DFT results

We ran r2SCAN+rVV10 on a substrate-free ZrO2 film with a thickness of 6 cation layers, cut parallel to the (010) plane of the polar Pca21 crystal (polar axis c, 2×1 cell, bare, doped with 2 Al for Zr and 1 O vacancy per 54 Å² cell, dopants in the middle layers) (remark: not checked against measurements; the doped film is only metastable; includes a rearrangement of a face) and found that its Al incorporation energy with corundum as the source and monoclinic ZrO2 as the sink is 0.717 eV per Al and its abs. change in face-to-face E_vac offset (doped vs. undoped) is 0.04 eV.
When a free-standing (111) film of 6 cation layers cut from polar orthorhombic (Pca21) HfO2 (polar axis c, with 1 × (OH⁻ added on the positive face and H⁺ added on the negative face), doped with 2 Al for Hf and 1 O vacancy per 45 Å² cell, dopants in the outermost cation layer at the polarization's negative face) is calculated with LDA on r2SCAN+rVV10 geometries (remark: not checked against measurements; includes a lasting rearrangement of the host), the Al incorporation energy with corundum as the source and monoclinic HfO2 as the sink is 0.701 eV per Al.
When a free-standing slab model of the anatase (I41/amd) TiO2 (101) surface containing 6 cation layers (2×1 cell, bare, doped with 1 Al for Ti and 1 interstitial H per 39 Å² cell, dopants in the middle layers) is calculated with r2SCAN on r2SCAN+rVV10 geometries (remark: not checked against measurements), the solution energy (taking up corundum and H2O and giving off rutile TiO2) is 0.127 eV per Al and the abs. change in face-to-face E_vac offset (doped vs. undoped) is 0.03 eV.
When a P-3m1 hexagonal La2O3 (0001) film, free-standing, 6 cation layers (indexed on a 3.9 × 3.9 × 6.1 Å cell, 2×2 cell, bare, doped with 1 Al for La per 53 Å² cell, dopants in the outermost cation layer) is calculated with r2SCAN on r2SCAN+rVV10 geometries (remark: not checked against measurements; includes a lasting rearrangement of the host), the solution energy (taking up corundum and giving off hexagonal La2O3) is 0.967 eV per Al and the vacuum-level step change ΔΔE_vac (doped minus undoped, dopant side minus opposite side) is -1.37 eV.